Calculated properties

formula  case  method  remark  Fermi-level density of states of cation layer 1 [per eV per cation]  Fermi-level density of states of cation layer 2 [per eV per cation]  Fermi-level density of states of cation layer 3 [per eV per cation]  Fermi-level density of states of cation layer 4 [per eV per cation]  Fermi-level density of states of cation layer 5 [per eV per cation]  Fermi-level density of states of cation layer 6 [per eV per cation]
short-circuited Mo(110)/Hf0.5Zr0.5O2(001)/Mo(110) capacitor with a polar Pca2_1 film  8 cation planes thick, ordered alloy, bcc Mo strained to fit the film, abrupt single-domain model, polarization counted from cubic fluorite, with 1 O added for each outermost cation at its top interface, polarized away from the top interface, planes counted from the interface that the polarization points away from  r2SCAN+rVV10  not checked against measurements  0.029  0.0015  0.00011  1e-05  4.6e-05  0.00062
a shorted capacitor of polar (Pca21) Hf0.5Zr0.5O2 (111) between Ru(0001) electrodes  6 cation planes thick, ordered alloy, hcp Ru strained to fit the film, abrupt single-domain model, polarization counted from cubic fluorite, with 1/2 O added for each outermost cation at its top interface, polarized away from the top interface, planes counted from the interface that the polarization points away from  r2SCAN+rVV10  not checked against measurements  0.019  0.00095  7e-05  0.00030  0.0056  0.12
shorted metal-ferroelectric-metal structure of Pca2_1 Hf0.5Zr0.5O2(001) with Ti-terminated TiB2(0001) as top and bottom electrodes  8 cation planes thick, ordered alloy, AlB2-type TiB2 strained to fit the film, abrupt single-domain model, polarization counted from cubic fluorite, planes counted from the interface that the polarization points away from  r2SCAN+rVV10  not checked against measurements  0.13  0.011  0.0017  0.0025  0.015  0.16
Mo(111)/Pca2_1-ZrO2(111)/Mo(111) junction in short circuit  6 cation planes thick, bcc Mo strained to fit the film, abrupt single-domain model, polarization counted from cubic fluorite, planes counted from the interface that the polarization points away from  r2SCAN+rVV10  not checked against measurements; the electrode is strained by up to 6.8%  0.096  0.0056  0.00032  0.00035  0.0052  0.093
metal-ferroelectric-metal stack of (111)-oriented Pca2_1 ZrO2 and Si-terminated NiSi2(111) at zero bias  6 cation planes thick, fluorite-type NiSi2 strained to fit the film, abrupt single-domain model, polarization counted from cubic fluorite, planes counted from the interface that the polarization points away from  r2SCAN+rVV10  not checked against measurements; the electrode is strained by up to 5.6%  0.054  0.0044  0.00029  0.00022  0.0041  0.060
short-circuited Ti(0001)/ZrO2(001)/Ti(0001) capacitor with a polar Pca2_1 film  8 cation planes thick, hcp Ti strained to fit the film, abrupt single-domain model, polarization counted from cubic fluorite, planes counted from the interface that the polarization points away from  r2SCAN+rVV10  not checked against measurements; the film became distorted at an interface  0.098  0.0093  0.0016  0.00037  0.0012  0.013
a shorted capacitor of wurtzite Al0.67Sc0.33N (0001) between W-ended WN(0001) electrodes  8 cation planes thick, ordered alloy with zigzag chains of the rarer cation, NiAs-type WN strained to fit the film, abrupt single-domain model, planes counted from the interface that the polarization points away from  r2SCAN+rVV10  not checked against measurements  0.043  0.0048  0.00065  0.00011  0.00035  0.0023
a shorted capacitor of tetragonal (P4mm) PbTiO3 (001) between Pt(001) electrodes  16 cation planes thick, ending in TiO2 below and PbO above, fcc Pt strained to fit the film, abrupt single-domain model, polarized away from the top interface, planes counted from the interface that the polarization points away from  r2SCAN+rVV10  not checked against measurements  0.13  0.032  0.0060  0.0014  0.00026  7.1e-05
RuAl(110)/Pca2_1-Hf0.5Zr0.5O2(001)/RuAl(110) heterostructure under short-circuit boundary conditions  6 cation planes thick, ordered alloy, CsCl-type RuAl strained to fit the film, abrupt single-domain model, polarization counted from cubic fluorite, planes counted from the interface that the polarization points away from  r2SCAN+rVV10  not checked against measurements  0.062  0.0031  0.00025  0.00043  0.0046  0.092
short-circuited CoSi2(111)/Al0.75Y0.25N(0001)/CoSi2(111) capacitor with a wurtzite film and Si-terminated electrodes  8 cation planes thick, ordered alloy with zigzag chains of the rarer cation, fluorite-type CoSi2 strained to fit the film, abrupt single-domain model, planes counted from the interface that the polarization points away from  r2SCAN+rVV10  not checked against measurements; an electrode reconstructed  0.0088  0.00092  0.00011  2.2e-05  6.6e-05  0.00049
short-circuited W(110)/Hf0.5Zr0.5O2(001)/W(110) capacitor with a polar Pca2_1 film  8 cation planes thick, ordered alloy, bcc W strained to fit the film, single domain, polarization counted from cubic fluorite, with Si in place of all the outermost cations at its top interface, polarized toward the top interface, planes counted from the interface that the polarization points away from  r2SCAN+rVV10  not checked against measurements  0.12  0.0077  0.00043  4e-05  7.7e-05  0.00075
tetragonal (P4mm) BaTiO3(001) sandwiched between short-circuited Pt(001) electrodes  16 cation planes thick, ending in TiO2 below and BaO above, fcc Pt strained to fit the film, abrupt single-domain model, polarized toward the top interface, reached by spontaneous reversal from the opposite polarity, planes counted from the interface that the polarization points away from  r2SCAN+rVV10  not checked against measurements  0.087  0.0077  0.0049  0.00014  0.00016  2.7e-06